formula & symmetry & case & theory & result \\
\hline
ordered Al$_{0.5}$Ga$_{0.5}$SbO$_4$ & P2, monoclinic & +0.5% biaxial strain in the (001) plane & r2SCAN meta-GGA & d$_{max}$ from O to its first coordination shell 2.072 Å; out-of-plane strain normal to (001) -0.344 % \\
Sr$_2$SnO$_4$ & Cmce, orthorhombic & at 5 GPa & HSE06 hybrid DFT & d$_{max}$ from O to its first coordination shell 2.040 Å; volumetric change -3.659 % \\
Ba$_3$MoO$_6$ & C2/m, monoclinic & +0.75% biaxial strain in the (001) plane & r2SCAN meta-GGA & d$_{max}$ from O to its first coordination shell 1.934 Å; out-of-plane strain normal to (001) -0.941 % \\
BiCuO4 & Cmmm & -0.5% biaxial strain in the (001) plane & r2SCAN meta-GGA & d$_{max}$ from O to its first coordination shell 2.342 Å; out-of-plane strain normal to (001) 0.416 % \\
orthorhombic V$_2$O$_5$ & Pmmn, orthorhombic & +0.5% biaxial strain in the (001) plane & r2SCAN meta-GGA & d$_{max}$ from O to its first coordination shell 2.032 Å; out-of-plane strain normal to (001) -0.967 % \\
NaTaOCl4 & C2 & -0.8% biaxial strain in the (100) plane & rVV10 & d$_{max}$ from O to its first coordination shell 1.927 Å; out-of-plane strain normal to (100) 0.504 % \\
Y$_2$InCu$_3$O$_6$ & C2/m, monoclinic & at 4 GPa & r2SCAN meta-GGA & d$_{max}$ from O to its first coordination shell 1.801 Å; volumetric change -2.964 % \\
Rh2O3(II)-type In$_2$O$_3$ & - & +0.75% uniaxial strain along [010] & r2SCAN meta-GGA & d$_{max}$ from O to its first coordination shell 2.291 Å; strain averaged over the two transverse directions -0.235 % \\
Nb$_2$O$_5$ & C2/m, monoclinic & -0.8% uniaxial strain along [100] & r2SCAN meta-GGA & d$_{max}$ from O to its first coordination shell 1.907 Å; strain averaged over the two transverse directions 0.038 % \\
ordered Ba$_{0.75}$Sr$_{0.25}$HfO$_3$ & Amm2, orthorhombic & +2.4% biaxial strain in the (001) plane & GGA-PBEsol & d$_{max}$ from O to its first coordination shell 2.130 Å; out-of-plane strain normal to (001) -1.420 % \\
CaO$_2$ & Immm, orthorhombic & - & r2SCAN meta-GGA & d$_{max}$ from O to its first coordination shell 1.502 Å \\
ordered Mg$_{0.75}$Zn$_{0.25}$O & Cmmm, orthorhombic & at 2 GPa & r2SCAN meta-GGA & d$_{max}$ from O to its first coordination shell 2.125 Å; volumetric change -1.103 % \\
Ca4Bi6O13 & Amm2 & at 10 GPa & HSE06 hybrid DFT & d$_{max}$ from O to its first coordination shell 2.434 Å; volumetric change -11.13 % \\
TiGeO$_4$ & Cmmm, orthorhombic & at 15 GPa & r2SCAN meta-GGA & d$_{max}$ from O to its first coordination shell 1.938 Å; volumetric change -5.348 % \\
BiPO$_4$ & Cmcm, orthorhombic & at 6 GPa & r2SCAN meta-GGA & d$_{max}$ from O to its first coordination shell 1.540 Å; volumetric change -5.836 % \\
ZrGeO4 & Cmmm & +0.75% biaxial strain in the (001) plane & HSE06 hybrid DFT & d$_{max}$ from O to its first coordination shell 2.134 Å; out-of-plane strain normal to (001) -0.479 % \\